crystal & case & functional & remark & result \\
\hline
gaseous RuCl2(CO)3 & name: tricarbonyldichlororuthenium & ωB97X-D3(BJ) & - & vibrational zero-point energy 0.784 eV \\
gaseous CBr⁻ & triplet, anion of: bromomethylidyne radical & ωB97X-D3(BJ) & - & vibrational zero-point energy 0.026 eV; harmonic wavenumber (ω$_{e}$) 426 cm⁻¹ \\
gaseous TiH3(SH)⁺ & doublet, rearranged, cation of: trihydrido(sulfanyl)titanium & ωB97X-D3(BJ) & - & vibrational zero-point energy 0.807 eV; smallest harmonic wavenumber 146 cm⁻¹; highest harmonic vibrational frequency 4067 cm⁻¹ \\
gaseous Ti(NMe2)3⁻ & triplet, anion of: tris(dimethylamido)titanium & ωB97X-D3(BJ) & a ground state's spin is unsure & vibrational zero-point energy 6.555 eV \\
gaseous NH2Br⁻ & doublet, in loosely held pieces, anion of: bromoamine & ωB97X-D3(BJ) & - & vibrational zero-point energy 0.563 eV \\
gaseous Si(NH2)3⁺ & singlet, cation of: triamidosilicon & ωB97X-D3(BJ) & - & vibrational zero-point energy 2.203 eV \\
gaseous Ir(allyl)(CO)3⁻ & doublet, rearranged, anion of: (allyl)tricarbonyliridium & ωB97X-D3(BJ) & - & vibrational zero-point energy 2.565 eV \\
gaseous SiCl4⁻ & doublet, anion of: silicon tetrachloride & ωB97X-D3(BJ) & - & vibrational zero-point energy 0.149 eV; smallest harmonic wavenumber 100 cm⁻¹; highest harmonic vibrational frequency 499 cm⁻¹ \\
gaseous BCl(NH2)⁺ & singlet, cation of: amidochloroboron & ωB97X-D3(BJ) & - & vibrational zero-point energy 0.829 eV; smallest harmonic wavenumber 319 cm⁻¹; highest harmonic vibrational frequency 3600 cm⁻¹ \\
gaseous GaMe(nPr) & name: methyl(propyl)gallium & ωB97X-D3(BJ) & - & vibrational zero-point energy 3.503 eV \\
gaseous Me2O⁺ & doublet, cation of: dimethyl ether & ωB97X-D3(BJ) & - & vibrational zero-point energy 2.083 eV \\
gaseous Ru(CO)4(NCMe) & name: (acetonitrile)tetracarbonylruthenium & ωB97X-D3(BJ) & - & vibrational zero-point energy 2.200 eV \\
gaseous HfCpBr⁺ & doublet, cation of: bromo(cyclopentadienyl)hafnium & ωB97X-D3(BJ) & - & vibrational zero-point energy 2.332 eV \\
gaseous NiF(dmap)⁺ & doublet, cation of: (1-dimethylamino-2-propoxo)fluoronickel & ωB97X-D3(BJ) & - & vibrational zero-point energy 4.853 eV \\
gaseous HfOBr2 & name: dibromooxohafnium & ωB97X-D3(BJ) & - & vibrational zero-point energy 0.110 eV \\
gaseous Ir(MeCp)⁻ & quartet, anion of: (methylcyclopentadienyl)iridium & ωB97X-D3(BJ) & - & vibrational zero-point energy 2.992 eV \\